Simulation summary

Within PBEsol, Al6AsP3Sb2 (space group C2) is found to have a bulk modulus of 71 GPa. The (110) surface of SnIn (space group P4/mmm) (4.7 Å thick film) was studied in r²SCAN, where its work function φ equals 4.43 eV. Within PBEsol, CrNb2CN2 (space group Immm) is found to have a net spin moment of 0.33 Bohr magnetons per atom. Within PBEsol, the (11-20) surface of BeTiCTe (space group R3m) (8.4 Å film) (remark: doubtful: the cells may differ in a second way, such as a distortion that only some of them made, so their differences needn't come from the stated change) is found to have a work function φ of 4.24 eV. LiAlNi4Se8 (space group I-4m2) was studied in PBEsol, where its cell length a equals 7.160 angstrom and its lattice constant c equals 10.13 angstrom. Within PET-OMat-S (machine-learned potential), CoPtGeSi (space group P4mm) is found to have a mean atomic volume of 13.9 Å³/atom. Within RPBE, the (112̄0) surface of ordered Ta₀.₅Nb₀.₅C (space group P6̄m2) (6.1 Å thick film) is found to have a density of states N(E) averaged over approximately E_F ± 0.2 eV of 0.409 states/eV per atom. Within PET-OMAD-S+D3(BJ) (machine-learned potential), a Bi_Hf center (site 4 of 5) in HfSSe (space group P3m1) (sublattice concentration 1/15) is found to have a substitution energy E_sub of 3.93 eV. Within PBE, the (100) surface of HfO₂ (space group P4₂/nmc) (12.6 Å thick film) is found to have a surface energy σ of 1.27 J m-2. chalcopyrite CuBSe₂ was studied in PET-OMat-S (machine-learned potential), where its ΔH_f equals -0.11 eV/atom. Within LDA (VWN), the (111) surface of L12 Ag₃Au (9.4 Å thick film) (remark: doubtful: it includes the strain energy of another functional's geometry) is found to have a surface energy σ of 1.19 J m-2. A two-dimensional structure of SiC (space group P6̄m2) (number of layers: 2) was studied in LDA (remark: doubtful), where its IP equals 5.45 eV. When SiC (phase not stated) is measured, the ionisation energy is 6.46 eV (p-type; sum of electron affinity and band gap). Within HSE06@PBE, the (001) surface of ordered PbSe₀.₅Te₀.₅ (space group P1̄) (21.8 Å thick film) is found to have an electron affinity χ of 3.47 eV. Within PBEsol, the (001) surface of Pb₃Se₂Te (space group Immm) (13.2 Å thick film) is found to have an electron affinity χ of 3.89 eV. Within PBEsol, the (010) surface of Zn₅HgTe₆ (space group Cm) (6.5 Å thick film) is found to have an IP of 5.15 eV. Within revPBE, a (100) film of SiO2 (about 10 Å thick) is found to have an electron affinity χ of 3.71 eV.